Simulation summary

| compound | case | functional | remark | lowest resonance frequency of phonon scattering from scattering phase shifts, sharp and broad resonances alike [THz] |
|---|---|---|---|---|
| InP (indium phosphide) | Si_i center, in the q = +2 charge state | PBEsol (partly with r2SCAN force constants) + T-matrix | not checked against measurements; the defect's scattering is probably a little low; a charged defect's resonance can depend on the cell's size | 2.2 |